{"formula": "MgPdAg₄Au₂", "sg": "Fmmm", "xc": "r²SCAN-L", "remark": "doubtful: it includes the strain energy of another functional's geometry", "E_mix (ref. MgPdAu₆ and MgPdAg₆, both I4/mmm) [meV/atom]": -2.729}